Simulation summary

r²SCAN run on cubic chromium monohydride (CrH) (Fm-3m, cubic), non-spin-polarized finished: formation energy = 0.17 eV per atom [experiment: CrH (P63/mmc): formation enthalpy -6 kJ/mol (298 to 423 K)]